Within ωB97M-V//ωB97X-D3(BJ), the gas-phase silylation WCl5 + Si2H6 → W(SiH3)Cl4 + SiH3Cl is found to have an Eckart transmission coefficient for the highest-energy transition state at 100 °C of 1, an Eckart transmission coefficient for the highest-energy transition state at 200 °C of 1, an Eckart transmission coefficient for the highest-energy transition state at 300 °C of 1 and an Eckart transmission coefficient for the highest-energy transition state at 400 °C of 1.
Within ωB97M-V//ωB97X-D3(BJ), the gas-phase reaction Si(CH3)2(N(CH3)2)2 + SiH3NHSiH3 → Si(CH3)2(N(CH3)2)(N(SiH3)2) + HN(CH3)2 (second reactant: a molecular model of an imide bridge; surface modeled: silicon nitride) is found to have an Eckart transmission coefficient for the highest-energy transition state at 100 °C of 1, an Eckart transmission coefficient for the highest-energy transition state at 200 °C of 1, an Eckart transmission coefficient for the highest-energy transition state at 300 °C of 1 and an Eckart transmission coefficient for the highest-energy transition state at 400 °C of 1.
the gas-phase reaction Si(CH3)3(N(CH3)2) + cyclo[NHSiH2NHSiH2] → Si(CH3)3(cyclo[NSiH2NHSiH2]) + HN(CH3)2 (second reactant: a molecular model of a silazane ring of two Si; surface modeled: silicon nitride) was studied in ωB97M-V//ωB97X-D3(BJ), where its Eckart transmission coefficient for the highest-energy transition state at 100 °C equals 1, its Eckart transmission coefficient for the highest-energy transition state at 200 °C equals 1, its Eckart transmission coefficient for the highest-energy transition state at 300 °C equals 1 and its Eckart transmission coefficient for the highest-energy transition state at 400 °C equals 1.
Within ωB97M-V//ωB97X-D3(BJ), the gas-phase reaction Zn(C2H5)2 + HCOOH → Zn(C2H5)(HCOO) + C2H6 is found to have an Eckart transmission coefficient for the highest-energy transition state at 100 °C of 1, an Eckart transmission coefficient for the highest-energy transition state at 200 °C of 1, an Eckart transmission coefficient for the highest-energy transition state at 300 °C of 1 and an Eckart transmission coefficient for the highest-energy transition state at 400 °C of 1.
Within ωB97M-V//ωB97X-D3(BJ), the gas-phase protolysis Pt(acac)2 + HCOOH → Pt(HCOO)(acac) + Hacac (Hacac: acetylacetone (enol), acac: acetylacetonate) is found to have an Eckart transmission coefficient for the highest-energy transition state at 100 °C of 1, an Eckart transmission coefficient for the highest-energy transition state at 200 °C of 1, an Eckart transmission coefficient for the highest-energy transition state at 300 °C of 1 and an Eckart transmission coefficient for the highest-energy transition state at 400 °C of 1.
Within ωB97M-V//ωB97X-D3(BJ), the gas-phase reaction In(CH3)3 + CH3OH → In(CH3O)(CH3)2 + CH4 is found to have an Eckart transmission coefficient for the highest-energy transition state at 100 °C of 3.4, an Eckart transmission coefficient for the highest-energy transition state at 200 °C of 2.1, an Eckart transmission coefficient for the highest-energy transition state at 300 °C of 1.7 and an Eckart transmission coefficient for the highest-energy transition state at 400 °C of 1.4.
Within ωB97M-V//ωB97X-D3(BJ), MoO2Br2 + CO → MoOBr2 + CO2 (O transfer, gas phase) is found to have an Eckart κ(T) at T = 100 °C for the highest TS of the reaction on the singlet surface of 1.2, an Eckart κ(T) at T = 200 °C for the highest TS of the reaction on the singlet surface of 1.1, an Eckart κ(T) at T = 300 °C for the highest TS of the reaction on the singlet surface of 1.1 and an Eckart κ(T) at T = 400 °C for the highest TS of the reaction on the singlet surface of 1.1.
the gas-phase reaction HfCp2Cl2 + SiF(OH)(OSiH3)2 → Hf(OSiF(OSiH3)2)Cp2Cl + HCl (second reactant: a molecular model of a silanol beside a fluoride; surface modeled: silica) was studied in ωB97M-V//ωB97X-D3(BJ), where its Eckart transmission coefficient for the highest-energy transition state at 100 °C equals 1, its Eckart transmission coefficient for the highest-energy transition state at 200 °C equals 1, its Eckart transmission coefficient for the highest-energy transition state at 300 °C equals 1 and its Eckart transmission coefficient for the highest-energy transition state at 400 °C equals 1.
the gas-phase silylation reaction Pt(CH2CHCH2)2 + SiH4 → Pt(CH2CHCH2)(SiH3) + CH3CHCH2 was studied in ωB97M-V//ωB97X-D3(BJ), where its Eckart transmission coefficient for the highest-energy transition state at 100 °C equals 1, its Eckart transmission coefficient for the highest-energy transition state at 200 °C equals 1, its Eckart transmission coefficient for the highest-energy transition state at 300 °C equals 1 and its Eckart transmission coefficient for the highest-energy transition state at 400 °C equals 1.
Within ωB97M-V//ωB97X-D3(BJ), the gas-phase abstraction Ru(cymene)(chd) + H → Ru(cyclo[CH2CHCHCHCHCH])(cymene) + H2 (chd: 1,3-cyclohexadiene, cymene: p-cymene) is found to have an Eckart transmission coefficient for the highest-energy transition state at 100 °C of 2.2, an Eckart transmission coefficient for the highest-energy transition state at 200 °C of 1.7, an Eckart transmission coefficient for the highest-energy transition state at 300 °C of 1.4 and an Eckart transmission coefficient for the highest-energy transition state at 400 °C of 1.3.
the gas-phase ligand exchange Pt(CH3)3Cp + AlH3 → PtH(CH3)2Cp + AlH2(CH3) was studied in ωB97M-V//ωB97X-D3(BJ), where its Eckart transmission coefficient for the highest-energy transition state at 100 °C equals 1.1, its Eckart transmission coefficient for the highest-energy transition state at 200 °C equals 1, its Eckart transmission coefficient for the highest-energy transition state at 300 °C equals 1 and its Eckart transmission coefficient for the highest-energy transition state at 400 °C equals 1.
the gas-phase reaction HCl + Si(NH2)4 → NH3 + SiCl(NH2)3 (second reactant: a molecular model of an amino group; surface modeled: silicon nitride) was studied in ωB97M-V//ωB97X-D3(BJ), where its Eckart transmission coefficient for the highest-energy transition state at 100 °C equals 1, its Eckart transmission coefficient for the highest-energy transition state at 200 °C equals 1, its Eckart transmission coefficient for the highest-energy transition state at 300 °C equals 1 and its Eckart transmission coefficient for the highest-energy transition state at 400 °C equals 1.
the gas-phase reaction MoOCl4 + Si(NH2)(OSiH3)3 → Mo(NHSi(OSiH3)3)(OH)Cl4 (second reactant: a molecular model of an amino group on oxide; surface modeled: silicon oxynitride) was studied in ωB97M-V//ωB97X-D3(BJ) (ωB97X-V for some structures), where its Eckart transmission coefficient for the highest-energy transition state at 100 °C equals 2.2, its Eckart transmission coefficient for the highest-energy transition state at 200 °C equals 1.6, its Eckart transmission coefficient for the highest-energy transition state at 300 °C equals 1.4 and its Eckart transmission coefficient for the highest-energy transition state at 400 °C equals 1.2.
the gas-phase abstraction SiH(CH3)3 + O → SiH(CH2)(CH3)2 + OH was studied in ωB97M-V//ωB97X-D3(BJ), where its Eckart transmission coefficient for the highest-energy transition state at 100 °C equals 4.2, its Eckart transmission coefficient for the highest-energy transition state at 200 °C equals 2.5, its Eckart transmission coefficient for the highest-energy transition state at 300 °C equals 1.9 and its Eckart transmission coefficient for the highest-energy transition state at 400 °C equals 1.6.
Within ωB97M-V//ωB97X-D3(BJ), the gas-phase reaction NbBr5 + N2H4 → Nb(NH2NH)Br4 + HBr is found to have an Eckart transmission coefficient for the highest-energy transition state at 100 °C of 1, an Eckart transmission coefficient for the highest-energy transition state at 200 °C of 1, an Eckart transmission coefficient for the highest-energy transition state at 300 °C of 1 and an Eckart transmission coefficient for the highest-energy transition state at 400 °C of 1.
the formation of SiHCl2 and HCl from SiHCl3 and a free H atom via gas-phase abstraction was studied in ωB97M-V//ωB97X-D3(BJ), where its Eckart transmission coefficient for the highest-energy transition state at 100 °C equals 1, its Eckart transmission coefficient for the highest-energy transition state at 200 °C equals 1, its Eckart transmission coefficient for the highest-energy transition state at 300 °C equals 1 and its Eckart transmission coefficient for the highest-energy transition state at 400 °C equals 1.
Within ωB97M-V//ωB97X-D3(BJ), the gas-phase ligand exchange Cu(Me-amd) + BH3 → CuH + BH2N(C(CH3)(NCH3))(CH3) (Me-amd: N,N'-dimethylacetamidinate) is found to have an Eckart transmission coefficient for the highest-energy transition state at 100 °C of 1, an Eckart transmission coefficient for the highest-energy transition state at 200 °C of 1, an Eckart transmission coefficient for the highest-energy transition state at 300 °C of 1 and an Eckart transmission coefficient for the highest-energy transition state at 400 °C of 1.
the exchange reaction Rh(CH2CHCH2)3(g) + BCl3(g) → Rh(CH2CHCH2)2Cl(g) + BCl2CH2CHCH2(g) was studied in ωB97M-V//ωB97X-D3(BJ), where its Eckart transmission coefficient for the highest-energy transition state at 100 °C equals 1, its Eckart transmission coefficient for the highest-energy transition state at 200 °C equals 1, its Eckart transmission coefficient for the highest-energy transition state at 300 °C equals 1 and its Eckart transmission coefficient for the highest-energy transition state at 400 °C equals 1.
Within ωB97M-V//ωB97X-D3(BJ), the gas-phase silylation reaction Al(CH3)2Cl + SiH2Cl2 → Al(SiHCl2)(CH3)Cl + CH4 is found to have an Eckart transmission coefficient for the highest-energy transition state at 100 °C of 4.7, an Eckart transmission coefficient for the highest-energy transition state at 200 °C of 2.4, an Eckart transmission coefficient for the highest-energy transition state at 300 °C of 1.7 and an Eckart transmission coefficient for the highest-energy transition state at 400 °C of 1.5.
Within ωB97M-V//ωB97X-D3(BJ), the gas-phase protolysis BCl3 + HCOOH → BCl2OCHO + HCl is found to have an Eckart transmission coefficient for the highest-energy transition state at 100 °C of 1, an Eckart transmission coefficient for the highest-energy transition state at 200 °C of 1, an Eckart transmission coefficient for the highest-energy transition state at 300 °C of 1 and an Eckart transmission coefficient for the highest-energy transition state at 400 °C of 1.
the gas-phase protolysis Ru(C2H5)Cp(CO)2 + H2O2 → Ru(OOH)Cp(CO)2 + C2H6 was studied in ωB97M-V//ωB97X-D3(BJ), where its Eckart transmission coefficient for the highest-energy transition state at 100 °C equals 2.1, its Eckart transmission coefficient for the highest-energy transition state at 200 °C equals 1.6, its Eckart transmission coefficient for the highest-energy transition state at 300 °C equals 1.3 and its Eckart transmission coefficient for the highest-energy transition state at 400 °C equals 1.2.
the gas-phase oxidative addition Ir(MeCp) + NH3 → IrH(MeCp)(NH2) was studied in ωB97M-V//ωB97X-D3(BJ), where its tunneling factor κ from the Eckart model at 100 °C for the triplet pathway's highest transition state equals 1, its tunneling factor κ from the Eckart model at 200 °C for the triplet pathway's highest transition state equals 1, its tunneling factor κ from the Eckart model at 300 °C for the triplet pathway's highest transition state equals 1 and its tunneling factor κ from the Eckart model at 400 °C for the triplet pathway's highest transition state equals 1.
Within ωB97M-V//ωB97X-D3(BJ), the gas-phase reaction Mo(cyclo[CH2CHCHCHCHCHCH])(CO)2 + SiF(OH)(OSiH3)2 → MoH(cyclo[CH2CHCHCHCHCHCH])(OSiF(OSiH3)2)(CO)2 (second reactant: a molecular model of a silanol beside a fluoride; surface modeled: silica) is found to have an Eckart transmission coefficient for the highest-energy transition state at 100 °C of 1, an Eckart transmission coefficient for the highest-energy transition state at 200 °C of 1, an Eckart transmission coefficient for the highest-energy transition state at 300 °C of 1 and an Eckart transmission coefficient for the highest-energy transition state at 400 °C of 1.
Within ωB97M-V//ωB97X-D3(BJ), the homogeneous gas reaction RuOF4 + H2O → Ru(OH)2F4 (addition route) (remark: spin-contaminated) is found to have a tunneling factor κ from the Eckart model at 100 °C for the triplet pathway's highest transition state of 2.4, a tunneling factor κ from the Eckart model at 200 °C for the triplet pathway's highest transition state of 1.7, a tunneling factor κ from the Eckart model at 300 °C for the triplet pathway's highest transition state of 1.4 and a tunneling factor κ from the Eckart model at 400 °C for the triplet pathway's highest transition state of 1.3.